DFT results

HSE06 hybrid DFT gives Mg on Zr's site next to Y on Zr's site in monoclinic ZrO2 [P21/c] (charge 0, spin 1/2, about C1 symmetry, nucleus: Zr with 7 O at 2.06 to 2.32 Å, 2.32 Å from the atom with the most spin) (remark: the isotropic part is numerically unsure by about 3 MHz; the isotropic part lacks core polarization) an A(⁹¹Zr) principal value (smallest in magnitude) of 2.73 MHz, a ⁹¹Zr hyperfine interaction tensor eigenvalue of second-largest magnitude of 4.24 MHz and an A(⁹¹Zr) principal value (largest in magnitude) of 4.52 MHz.